bare copper(110), reaction HfCl4 → HfCl3* + Cl* at a full inhibitor layer of aniline (bound by aniline → C6H6N* + ½ H2; 3.7 per nm²), 1.08 nm² of surface per supercell
functional: optB88-vdW//r²SCAN+rVV10
remark: not checked against measurements; the inhibitors move aside, over an unknown barrier
energy change of reaction from isolated reactants to adsorbed products: -0.52 eV

bare TiN(100), reaction C4H4N* + H2 → pyrrole + H* at a full inhibitor layer of pyrrole (bound by pyrrole → C4H4N* + ½ H2; 3.9 per nm²), 1.78 nm² cell
functional: r²SCAN+rVV10
remark: this method missed its lab check on layers' densities and losses
energy change of reaction from isolated reactants to adsorbed products: 0.18 eV
energy of the separated products relative to the separated reactants: 1.05 eV
ΔE_des (gaseous product): 0.88 eV

amorphous HfO2 with 6.7 OH per nm², reaction O-H* + ZnEt2 → O-ZnEt* + C2H6 (ZnEt2 = diethylzinc) at a full inhibitor layer of butanethiol (bound by BuSH + OH* → C4H9S* + H2O; 3.3 per nm²), less one molecule per cell,, 1.19 nm² cell
functional: ωB97M-V//r²SCAN+rVV10
remark: not checked against measurements; one patch of a glass that a learned potential made
ETS relative to the separated reactants: -0.07 eV
activation barrier from the adsorbed state: 0.73 eV
shift of the transition-state energy by the inhibitor, inhibited less uninhibited surface, each at its best site: 0.19 eV
energy change of reaction from isolated reactants to adsorbed products: -2.15 eV
energy of the separated products relative to the separated reactants: -1.68 eV

bare W(110), reaction [C4H7O]* + MoF6 → F* + [C4H7O]MoF5* at a full inhibitor layer of butanal (bound by butanal → C4H7O* + ½ H2; 4.0 per nm²), 1.48 nm² cell, gas at 10 Pa
functional: transition-state theory on r²SCAN+rVV10
remark: not checked against measurements; from a constrained structure, not a true saddle; the adsorbed precursor is ionized, so this holds only at about one per cell; the top may be a constrained point on the way into the layer; with estimated vibrations
Arrhenius activation energy of the reaction from the adsorbed state at 400 °C: 0.37 eV
log10 of the attempt frequency for reaction from the adsorbed state in s⁻¹ at 400 °C: 12.0
log10 of the rate constant from the adsorbed state in s⁻¹ at 400 °C: 9.2
log10(r_fwd / s⁻¹) per site at 400 °C, reverse reaction neglected: 4.1

Si0.5Ge0.5(100) with OH on the Si end and H on the Ge end of each dimer, placed on alternate sides of the row, reaction O-[C3H9Si]* + MoCl5 → O-MoCl4* + [C3H9Si]Cl at a full inhibitor layer of (dimethylamino)trimethylsilane (bound by SiMe3(NMe2) + H* → SiC3H9* + C2H7N; 3.3 per nm²), 1.22 nm² of surface per supercell
functional: HSE06-D3(BJ)//r²SCAN+rVV10
remark: not checked against measurements; a higher saddle may lie on the way; an electron may have moved between the precursor and the surface; from a constrained structure, not a true saddle; its electronic state is in doubt; one random arrangement of the alloy
activation barrier from the adsorbed state: 3.67 eV

wurtzite-type CoO(0001) surface with a bridging OH coverage of 5.7 nm⁻² (model of the native oxide of Co), reaction Ru(tmm)(CO)3 → Ru(tmm)(CO)2* + CO (Ru(tmm)(CO)3 = tricarbonyl(trimethylenemethane)ruthenium) at a full inhibitor layer of ethanol (bound by EtOH + OH* → C2H5O* + H2O; 5.7 per nm²), less one molecule per cell,, 1.40 nm² of surface per supercell
functional: optB88-vdW//r²SCAN+rVV10
remark: not checked against measurements; from a constrained structure, not a true saddle; this method nearly closes the oxide's gap
ETS relative to the separated reactants: 1.95 eV
activation barrier from the adsorbed state: 2.44 eV
shift of the transition-state energy by the inhibitor, inhibited less uninhibited surface, each at its best site: 1.32 eV

amorphous Si3N4 with 4.3 NH2 and 4.3 NH per 100 Å² of surface, HfCl4 adsorbed on a full inhibitor layer of octylphosphonic acid (bound by OctPO3H2 + NH2* → PC8H18O3* + NH3; 4.3 per nm²), surface cell area 1.16 nm², p = 10 Pa
functional: transition-state theory on optB88-vdW//r²SCAN+rVV10
remark: not checked against measurements; one patch of a glass that a learned potential made; the slab has a lower form; with estimated vibrations
log10 θ_mol,eq (fractional, non-reactive) at 250 °C: -8.0

a-SiO2 with a surface OH coverage of 4.1 per nm², reaction O-H* + Cu(hfac)2 → O-Cu(hfac)* + Hhfac (Cu(hfac)2 = bis(hexafluoroacetylacetonato)copper), 2.90 nm² of surface per supercell
functional: rev-vdW-DF2//r²SCAN+rVV10
remark: not checked against measurements; one patch of a glass that a learned potential made; the slab has a lower form
energy change of reaction from isolated reactants to adsorbed products: -0.17 eV
energy of the separated products relative to the separated reactants: 0.22 eV
ΔE_des (gaseous product): 0.39 eV

bare ruthenium(0001), tricarbonyl(trimethylenemethane)ruthenium adsorbed on a full inhibitor layer of 1-octanethiol (bound by OctSH → C8H17S* + ½ H2; 5.7 per nm²), less one molecule per cell,, surface cell area 1.57 nm², p = 10 Pa
functional: transition-state theory on optB88-vdW//r²SCAN+rVV10
remark: not checked against measurements; the reference layer relaxed to a lower form; with estimated vibrations
log10 θ_mol,eq (fractional, non-reactive) at 250 °C: -9.9

bare TiC(100) versus methylated amorphous SiO2 (a model of SiOCH), with 2.8 Si-CH3 and 1.4 OH per nm², initial uptake of tricarbonyl(2,3-dimethylbutadiene)ruthenium with no inhibitor, precursor pressure of 10 Pa
functional: transition-state theory on optB88-vdW//r²SCAN+rVV10 (no better than guessing on published processes)
remark: r2SCAN+rVV10 missed its lab check on sticking probabilities; first steps on ideal surfaces, not a film's selectivity; one patch of a glass that a learned potential made; the slab may have a lower form; this approach missed its lab check on selectivity; uptake on SiOCH may be too low; uptake on TiC(100) may be too high
base-10 logarithm of the TiC(100)-to-SiOCH uptake rate ratio at 150 °C: 10.5

amorphous MoO3 with 4.1 OH per nm² (a model of molybdenum's native oxide), reaction O-H* + Hf(NMe2)4 → O-Hf(NMe2)3* + HNMe2 (Hf(NMe2)4 = tetrakis(dimethylamido)hafnium) at a full inhibitor layer of bis(dimethylamino)dimethylsilane (bound by SiMe2(NMe2)2 + H* → SiC4H12N* + C2H7N; 2.0 per nm²), 1.46 nm² cell
functional: rev-vdW-DF2//r²SCAN+rVV10
remark: not checked against measurements; one patch of a glass that a learned potential made
energy change of reaction from isolated reactants to adsorbed products: -1.60 eV
energy of the separated products relative to the separated reactants: -0.67 eV

clean, unfunctionalized surface of amorphous Al2O3, reaction [C6H5N]H* + Ru(EtCp)2 → [C6H5N]Ru(EtCp)* + EtCpH (Ru(EtCp)2 = bis(ethylcyclopentadienyl)ruthenium) at a full inhibitor layer of aniline (bound by aniline → C6H6N* + H*; 2.7 per nm²), surface cell area 1.11 nm², p = 10 Pa
functional: transition-state theory on HSE06-D3(BJ)//r²SCAN+rVV10
remark: not checked against measurements; an unconfirmed saddle; one patch of a glass that a learned potential made; the separated products may be too high; with estimated vibrations
log10 of the site-normalized net reaction rate in s⁻¹ at 150 °C, with competing channels neglected: -34.0
log10 of the site-normalized net reaction rate in s⁻¹ at 250 °C, with competing channels neglected: -26.1
log10 of the site-normalized net reaction rate in s⁻¹ at 350 °C, with competing channels neglected: -22.0